Calculated properties

Formula	Symmetry	Method	Lattice constant a [Å]	b-axis length [Å]	Cell parameter along the c axis [Å]	Density [g/cc]	Average distance from each atom to its closest neighbor [Å]	Angle between the a and c axes of the conventional cell [°]
Ge3Mg2S6Zn	P2/m	DFT (r2SCAN)	6.451	3.730	9.136	3.960	2.623	90.08